| Compound | Symmetry | System | Functional | Remark | Result |
|---|---|---|---|---|---|
| heavily antimony-doped 3C-SiC (F-43m, doping concentration 1.8×10²¹ cm⁻³, 3.7% C-site substitution) | - | periodic array of neutral dopants, at the undoped r2SCAN lattice, no spin-orbit coupling | LAK on r²SCAN geometries | the same calculation in HSE06 missed its lab check | m*_opt (undoped host, rigid bands, same electron concentration) 0.388 m₀; ħω_p (unscreened, undoped host in the RBA, equal electron density) 2.52 eV |
| bare AlN (10-10) substrate | - | surface Al atom (bonded to 3 N, and to Cl of the adsorbate; 0.1 Å below the adsorbate-free surface's top heavy atom) beside reacted SiCl4 (split into Cl3Si (on Al and N) and Cl (on Al)), coverage 1.08 per nm² | r²SCAN on r²SCAN+rVV10 geometries | other products may be lower | ground-state Bader charge of Al 2.38 e; Bader charge on Al in the core-hole state, including the charge of the hole 2.65 e |
| gas-phase reaction HfCp2Cl2 + SiH(OSiH3)3 → Hf(Si(OSiH3)3)Cp2Cl + HCl | - | second reactant: a molecular model of a hydride; surface modeled: silica | ωB97M-V//ωB97X-D3(BJ) | not checked against measurements | Δ‡H at 298 K (singlet PES, referenced to separated reactants) 197.5 kJ/mol |
| (2×1)-reconstructed Si(100) surface with one NH2/H pair on every dimer and all NH2 on the same side of the row | - | etch step (*Si)2(*SiH)Si(NH2) + H2O(g) → (*Si)2(*SiH)Si(OH) + NH3(g) (H2O replacing NH2), 1.18 nm² cell | transition-state theory on HSE06-D3(BJ)//r²SCAN+rVV10 | r2SCAN+rVV10 missed its lab check on barriers | log10 of the reaction rate per free site in s⁻¹ from the gas phase at 1 Torr and 25 °C -7.6; log10 of the reaction rate per free site in s⁻¹ from the gas phase at 1 Torr and 250 °C -3.8; log10 of the reaction rate per free site in s⁻¹ from the gas phase at 1 Torr and 600 °C -1.7; log₁₀ of the surface reaction rate constant k (s⁻¹) from the adsorbed state at 25 °C -5.3; log₁₀ of the surface reaction rate constant k (s⁻¹) from the adsorbed state at 250 °C 1.7; log₁₀ of the surface reaction rate constant k (s⁻¹) from the adsorbed state at 600 °C 5.4 |
| AlB2-type tantalum diboride | P6/mmm | (11-20) top surface, current in that plane and perpendicular to [0001], single crystal with fully diffuse surfaces | r²SCAN + a Boltzmann size-effect model | not checked against measurements; its bulk resistivity comes from a calculation that missed its lab check | electrical resistivity as a 5 nm thin film at 295 K 18.2 μΩ cm; electrical resistivity as a 10 nm thin film at 295 K 14.8 μΩ cm; electrical resistivity as a 20 nm thin film at 295 K 13.2 μΩ cm |
| neutral Cl loss channel in DEA to gaseous ZnCl2(C2H4) leaving ZnCl(C2H4)⁻ as a loosely bound complex | - | - | r²SCAN-D4//ωB97X-D3(BJ) | not checked against measurements | E_th (thermochemical, 0 K) 2.53 eV |
| clean α-Al2O3(0001) slab | - | C atom (bonded to 3 H and N; one of 4 alike) of intact adsorbed Hf(NEtMe)4, coverage 0.73 per nm² | HSE06 ΔSCF on r²SCAN+rVV10 geometries | its lab check passed, but had no case like this | C 1s core ionization energy (relative to the vacuum level of the surface with no adsorbate, calibrated using one experimental peak) 290.38 eV |
| gas-phase ion-pair dissociation e⁻ + ReI3 → ReI2⁺ + I⁻ + e⁻ | - | - | PBE0-D3(BJ)//ωB97X-D3(BJ) | not checked against measurements | E_th (thermochemical, 0 K) 7.58 eV |
| vacuum-separated Hf0.5Zr0.5O2 (010) slab containing 6 cation layers and constructed from the monoclinic structure (space group P21/c) | - | Hf and Zr in alternate planes, with 2 × (O replaced by 2 F) on each face per 27 Å² cell | r²SCAN+rVV10 | not checked against measurements | ECoN in cation layer 1 from the surface (mean of both sides) 6.5; ECoN in cation layer 2 from the surface (mean of both sides) 6.7; ECoN in cation layer 3 from the surface (mean of both sides) 6.7 |
| amorphous multicomponent oxide with In, Ga and Zn cations in a mole ratio of 3:1:2 | - | O atom (bonded to 3 In and 1 Zn; 2.47 Å from the defect) at interstitial H (charge -1; as H on metal; nearest metals Ga at 1.7 Å, In at 1.9 Å, Zn at 2.2 Å, Ga at 3.0 Å and In at 3.4 Å) | r2SCAN | such values missed their lab check; a learned potential made the glass; the structure isn't a minimum in HSE06; usually not the lowest form at this charge | ¹⁷O NMR quadrupolar coupling parameter C_Q -1.31 MHz; electric-field-gradient (EFG) asymmetry η 0.44 |
| Co at the Σ5 (210)[001] symmetric tilt grain boundary in fcc Rh | - | one solute atom per 0.81 nm² | PBEsol | the same calculation in r2SCAN missed its lab check | E_seg,min (from a bulk Rh substitutional site, negative if bound) -0.27 eV |
| amorphous multicomponent oxide with In, Ga and Zn cations in a mole ratio of 1:4:1 | - | Ga atom (bonded to 4 O; 2.75 Å from the defect) at interstitial H (charge -1; as a hydroxyl; nearest metals Ga at 2.4 Å, In at 2.4 Å, Ga at 2.6 Å, Ga at 2.7 Å and Ga at 3.3 Å) | HSE06 on r²SCAN geometries | such values missed their lab check; a learned potential made the glass; metals trap two of the electrons, and in HSE06 such forms are almost never as stable as charge +1; includes a lasting rearrangement of the glass | C_Q (e²qQ/h) of ⁷¹Ga -17.1 MHz |